r²SCAN+rVV10 gives the (10-11) face of Cu2LaP2 (space group P-3m1, #164) (12.1 Å thin film) an E_surf of 0.80 J/m².
r²SCAN+D4 predicts that the (10-11) face of In3Se2 (space group R-3m, #166) (10.5 Å thin film) has an E_surf of 0.54 J/m².
HSE predicts that the (110) surface of CaYAuAg (space group F-43m) (10.1 Å film) (remark: doubtful: it includes the strain energy of another functional's geometry) has an E_surf of 0.79 J/m².
PET-MAD-S 1.6 (machine-learned potential) predicts that the (100) surface of Cd2HgSSe2 (space group Cmc21) (12.8 Å film) has an E_surf of 0.33 J/m².
EAM (force field) predicts that the (100) surface of TiTa (space group P4/nmm) (14.7 Å film) has an E_surf of 1.91 J/m².
HISS gives the (10-10) face of Cu3Pd (space group P63/mmc, #194) (9.0 Å thin film) (remark: doubtful: it includes the strain energy of another functional's geometry) an E_surf of 1.42 J/m².
SevenNet-l3i5 (machine-learned potential) gives the (10-10) face of AlNi4Hf2Mg (space group P-3m1, #164) (3.6 Å thin film) an E_surf of 2.16 J/m².
r²SCAN+D4 predicts that the (0 1 0) face of ordered In0.25Al0.75P (space group Cm, #8) (3.9 Å thin film) has an E_surf of 0.81 J/m².